Calculated properties

* monoclinic ZrO2 (P21/c), interstitial S, in the lowest form on its migration path: r2SCAN (remark: a rival form or path lies close; not checked against measurements) algebraically smallest eigenvalue of Pij, the elastic dipole tensor, in the +2 charge state with EF at the valence-band edge (positive if the crystal expands) 8.6 eV, second-largest principal value of the elastic dipole tensor Pij at q = +2 with the Fermi level at the valence band edge (positive sign for expansion) 11.7 eV, largest principal elastic dipole component, q = +2, Fermi level referenced to and set at the VBM (positive sign for lattice dilation) 19.5 eV
* alpha-aluminum oxide, complex of magnesium on the aluminum site and an aluminum vacancy, in its lowest form at each charge: DD-r²SCAN (remark: the pair may not be bound; the supercell may bias an open shell's anisotropy; not checked against measurements) algebraically smallest eigenvalue of Pij, the elastic dipole tensor, in the -3 charge state with EF at the valence-band edge (positive if the crystal expands) 7.2 eV, second-largest principal value of the elastic dipole tensor Pij at q = -3 with the Fermi level at the valence band edge (positive sign for expansion) 23.6 eV, largest principal elastic dipole component, q = -3, Fermi level referenced to and set at the VBM (positive sign for lattice dilation) 26.9 eV
* wurtzite AlN (P63mc), S on N's site next to Si on Al's site, in its lowest form at each charge: r2SCAN (remark: the pair may not be bound; not checked against measurements) algebraically smallest eigenvalue of Pij, the elastic dipole tensor, in the +2 charge state with EF at the valence-band edge (positive if the crystal expands) 6.0 eV, second-largest principal value of the elastic dipole tensor Pij at q = +2 with the Fermi level at the valence band edge (positive sign for expansion) 8.0 eV, largest principal elastic dipole component, q = +2, Fermi level referenced to and set at the VBM (positive sign for lattice dilation) 23.6 eV
* diamond-cubic germanium (#227), complex of substitutional nitrogen and substitutional nitrogen, in its lowest form at each charge: DD-r²SCAN P_min (q = 0), lowest principal value of the elastic dipole tensor Pij (P > 0 for expansion) -27.2 eV, second-largest principal component of the elastic dipole tensor for charge state 0 (positive if the defect expands the lattice) -27.2 eV, largest eigenvalue of the defect force-dipole tensor at charge 0 (positive when the defect expands the lattice) 2.2 eV
* cubic gallium arsenide, vanadium on the gallium site, in its lowest form at each charge: HSE06 algebraically smallest eigenvalue of Pij, the elastic dipole tensor, in the -1 charge state with EF at the valence-band edge (positive if the crystal expands) 0.8 eV, second-largest principal value of the elastic dipole tensor Pij at q = -1 with the Fermi level at the valence band edge (positive sign for expansion) 0.8 eV, largest principal elastic dipole component, q = -1, Fermi level referenced to and set at the VBM (positive sign for lattice dilation) 4.7 eV
* polar orthorhombic hafnia (#29), complex of lanthanum on the hafnium site and magnesium on the hafnium site, in its lowest form at each charge: r2SCAN (remark: the supercell may bias an open shell's anisotropy; not checked against measurements) P_min (q = 0), lowest principal value of the elastic dipole tensor Pij (P > 0 for expansion) 4.0 eV, second-largest principal component of the elastic dipole tensor for charge state 0 (positive if the defect expands the lattice) 22.4 eV, largest eigenvalue of the defect force-dipole tensor at charge 0 (positive when the defect expands the lattice) 29.0 eV
* monoclinic gallium(III) oxide, complex of calcium on the gallium site and chlorine on the oxygen site, in its lowest form at each charge: HSEsol (remark: not checked against measurements) P_min (q = 0), lowest principal value of the elastic dipole tensor Pij (P > 0 for expansion) 22.2 eV, second-largest principal component of the elastic dipole tensor for charge state 0 (positive if the defect expands the lattice) 25.3 eV, largest eigenvalue of the defect force-dipole tensor at charge 0 (positive when the defect expands the lattice) 28.5 eV
* hafnon (hafnium silicate), complex of fluorine on the oxygen site and phosphorus on the silicon site, in its lowest form at each charge: HSE06 (remark: not checked against measurements) P_min (q = 0), lowest principal value of the elastic dipole tensor Pij (P > 0 for expansion) 0.6 eV, second-largest principal component of the elastic dipole tensor for charge state 0 (positive if the defect expands the lattice) 2.8 eV, largest eigenvalue of the defect force-dipole tensor at charge 0 (positive when the defect expands the lattice) 8.5 eV
* diamond cubic silicon, complex of substitutional aluminum and substitutional zinc, in its lowest form at each charge: r2SCAN algebraically smallest eigenvalue of Pij, the elastic dipole tensor, in the -1 charge state with EF at the valence-band edge (positive if the crystal expands) -5.5 eV, second-largest principal value of the elastic dipole tensor Pij at q = -1 with the Fermi level at the valence band edge (positive sign for expansion) 8.9 eV, largest principal elastic dipole component, q = -1, Fermi level referenced to and set at the VBM (positive sign for lattice dilation) 8.9 eV
* ordered Hf0.5Zr0.5O2 (#7), complex of gallium on the hafnium site and silicon on the hafnium site, an ordered alloy, in its lowest form at each charge: r2SCAN (remark: not checked against measurements) algebraically smallest eigenvalue of Pij, the elastic dipole tensor, in the -1 charge state with EF at the valence-band edge (positive if the crystal expands) -8.2 eV, second-largest principal value of the elastic dipole tensor Pij at q = -1 with the Fermi level at the valence band edge (positive sign for expansion) 8.7 eV, largest principal elastic dipole component, q = -1, Fermi level referenced to and set at the VBM (positive sign for lattice dilation) 13.5 eV
* quartz (silica) (#154), complex of fluorine on the oxygen site and tin on the silicon site, in its lowest form at each charge: HSE06 (remark: the supercell may bias an open shell's anisotropy; not checked against measurements) P_min (q = 0), lowest principal value of the elastic dipole tensor Pij (P > 0 for expansion) 3.7 eV, second-largest principal component of the elastic dipole tensor for charge state 0 (positive if the defect expands the lattice) 7.2 eV, largest eigenvalue of the defect force-dipole tensor at charge 0 (positive when the defect expands the lattice) 9.2 eV
* cubic yttria, silver at an interstitial site, in the lowest form on its migration path: r2SCAN (remark: a rival form or path lies close; not checked against measurements) algebraically smallest eigenvalue of Pij, the elastic dipole tensor, in the +1 charge state with EF at the valence-band edge (positive if the crystal expands) 8.4 eV, second-largest principal value of the elastic dipole tensor Pij at q = +1 with the Fermi level at the valence band edge (positive sign for expansion) 12.6 eV, largest principal elastic dipole component, q = +1, Fermi level referenced to and set at the VBM (positive sign for lattice dilation) 12.6 eV
* wurtzite ZnO (P63mc), Sn on Zn's site next to a vacancy of Zn, in its lowest form at each charge: HSE06 (remark: not checked against measurements) algebraically smallest eigenvalue of Pij, the elastic dipole tensor, in the +2 charge state with EF at the valence-band edge (positive if the crystal expands) 7.0 eV, second-largest principal value of the elastic dipole tensor Pij at q = +2 with the Fermi level at the valence band edge (positive sign for expansion) 14.2 eV, largest principal elastic dipole component, q = +2, Fermi level referenced to and set at the VBM (positive sign for lattice dilation) 14.4 eV
* 4H-silicon carbide, complex of arsenic on the silicon site and titanium on the silicon site, in its lowest form at each charge: r2SCAN (remark: not checked against measurements) P_min (q = 0), lowest principal value of the elastic dipole tensor Pij (P > 0 for expansion) 9.0 eV, second-largest principal component of the elastic dipole tensor for charge state 0 (positive if the defect expands the lattice) 13.8 eV, largest eigenvalue of the defect force-dipole tensor at charge 0 (positive when the defect expands the lattice) 15.9 eV
* Si2N2O (Cmc21), Al on Si's site next to Al on Si's site, in its lowest form at each charge: HSE06 (remark: the supercell may bias an open shell's anisotropy; not checked against measurements) algebraically smallest eigenvalue of Pij, the elastic dipole tensor, in the +1 charge state with EF at the valence-band edge (positive if the crystal expands) 5.8 eV, second-largest principal value of the elastic dipole tensor Pij at q = +1 with the Fermi level at the valence band edge (positive sign for expansion) 11.1 eV, largest principal elastic dipole component, q = +1, Fermi level referenced to and set at the VBM (positive sign for lattice dilation) 14.3 eV
* rutile SnO2 (P42/mnm), Tc on Sn's site, in its lowest form at each charge: DD-r²SCAN (remark: the supercell may bias an open shell's anisotropy; not checked against measurements) algebraically smallest eigenvalue of Pij, the elastic dipole tensor, in the +1 charge state with EF at the valence-band edge (positive if the crystal expands) -9.0 eV, second-largest principal value of the elastic dipole tensor Pij at q = +1 with the Fermi level at the valence band edge (positive sign for expansion) -7.0 eV, largest principal elastic dipole component, q = +1, Fermi level referenced to and set at the VBM (positive sign for lattice dilation) -3.5 eV